First-principles data

We ran r2SCAN+rVV10 with HSE06 band edges on the aluminum fluoride (01-12)/scandium niobate (010) interface and found that its valence band lineup (AlF3 measured from ScNbO4) is -2.86 eV and its conduction band lineup (AlF3 measured from ScNbO4) is 2.75 eV.
When the strontium bismuth tantalate (100)/perovskite calcium stannate (010) interface is calculated with r2SCAN+rVV10 with HSE06 band edges, the valence band lineup (SrBi2Ta2O9 measured from CaSnO3) is 0.644 eV and the conduction band lineup (SrBi2Ta2O9 measured from CaSnO3) is 0.171 eV.
We ran r2SCAN+rVV10 with HSE06 band edges on the molybdenum trioxide (100)/BaAl2Te4(100) interface and found that its valence band lineup (MoO3 measured from BaAl2Te4) is -3.25 eV and its conduction band lineup (MoO3 measured from BaAl2Te4) is -2.06 eV.
When the sodium fluoride (100)/LSO(10-1) interface is calculated with r2SCAN+rVV10 with HSE06 band edges, the valence band lineup (NaF measured from Lu2SiO5) is -2.82 eV and the conduction band lineup (NaF measured from Lu2SiO5) is -0.502 eV.
We ran r2SCAN+rVV10 with HSE06 band edges on I-42d CuGaSe2(110) on I-42d CuInS2(110) and found that its valence band lineup (CuGaSe2 measured from CuInS2) is 0.249 eV and its conduction band lineup (CuGaSe2 measured from CuInS2) is 0.425 eV.
We ran r2SCAN+rVV10 with HSE06 band edges on the Ba5Sb4(100)/xenon(100) interface, lattice match 2 and found that its valence band lineup (Ba5Sb4 measured from Xe) is 3.98 eV and its conduction band lineup (Ba5Sb4 measured from Xe) is -2.28 eV.
When the sodium bromide (100)/cadmium tin arsenide (110) interface, lattice match 3 is calculated with r2SCAN+rVV10 with HSE06 band edges, the valence band lineup (NaBr measured from CdSnAs2) is -2.39 eV and the conduction band lineup (NaBr measured from CdSnAs2) is 2.76 eV.
When the indium oxide (100)/gadolinium titanate (100) interface is calculated with r2SCAN+rVV10 with HSE06 band edges (remark: 4f levels left out), the valence band lineup (In2O3 measured from Gd2Ti2O7) is 0.174 eV and the conduction band lineup (In2O3 measured from Gd2Ti2O7) is -1.71 eV.